Simulation summary

Calculations on the etch step (*O)3SiF + HF(g) + H2O(g) → (*O)2SiF2 + *OH + H2O(g) (HF breaking the Si-O back bond, with H2O as the proton's relay) on amorphous SiO₂ surface with an OH density of 4.1 nm⁻² (starting geometry around one Si atom: Si-F bond of 1.59 Å, Si-O bonds of 1.60, 1.62 and 1.63 Å, in a cell of 1.45 nm²) with rev-vdW-DF2//r²SCAN+rVV10 (remark: not checked against measurements; a better way to the gas may need less; one patch of a glass that a learned potential made; one site of one small amorphous model; the reference surface relaxed to a lower form; the surface is metastable, as it has a lower form) yield a product desorption energy of 0.58 eV.
With HSE06-D3(BJ)//r²SCAN+rVV10, we obtain for the etch step (*Si)SiF3 + HCl(g) → *SiH + SiClF3(g) (HCl breaking the last Si-Si back bond; once the site has reacted with 2 F2) on Si(111), with one F on each top Si atom (1.15 nm² cell) (remark: not checked against measurements; a better way to the gas may need less; an adsorbed atom starts beneath the surface; may include the relief of strain in an etched pit; other bonds change too; the product probably lies well above its usual form) a desorption energy of the gas-phase product of 0.39 eV.
Calculations on the reaction H* + H* → H2(g) (recombinative desorption; both atoms leave one Ge atom) with both atoms from the first of two neighbouring top atoms that aren't dimerised (GeH-H and GeH-H) on H-covered Si(001)-2×1, with its top layer of Ge (surface cell area 2.36 nm²) with ωB97M-V//r²SCAN+rVV10 with a CCSD(T) cluster correction (remark: not checked against measurements; includes a rearrangement after desorption) yield a desorption energy of the gaseous product of -0.20 eV.
With RPBE//r²SCAN+rVV10, we obtain for the ligand transfer F* + SiCl2(CH3)2 → Cl* + SiFCl(CH3)2, which hands Cl to a top Hf atom (originally bonded to 5 F and 3 O) on F-terminated m-HfO₂(1̄11) (18.3 F nm⁻²) (surface unit cell of 1.31 nm²) (remark: not checked against measurements; includes a rearrangement after desorption; the ligand ends on another atom; the starting site has a lower form; the surface is metastable, as it has a lower form) a product desorption energy of -1.99 eV.
Calculations on the reaction N-H* + SiH(NMe2)3 → N-Si(NMe2)3* + H2 (first ligand exchange) on β-Si3N4(0001) with 6.0 NH2 and 6.0 NH per nm² (1.50 nm² cell) with HSE06-D3(BJ)//r²SCAN+rVV10 (remark: not checked against measurements; includes a rearrangement after desorption) yield a desorption energy of the gaseous product of -0.53 eV.